formula  system  functional  remark  molybdenum-fluorine distance in the transition-state geometry, for the bond that forms [Å]  Mo–F separation at the saddle point (shortest of 3 bonds broken in the reaction) [Å]  Mo–F separation at the saddle point (longest of 3 bonds broken in the reaction) [Å]  ω_imag at the TS, lower bound on its absolute value [1/cm]
Mo(110) with a terrace F density of 0.9 per nm²  etch step *MoOF3 + *F → MoOF4(g) (the Mo is an adatom, and takes F from the terrace), 1.12 nm² supercell  r2SCAN+rVV10  other bonds change too  2.41  2.20  3.39  81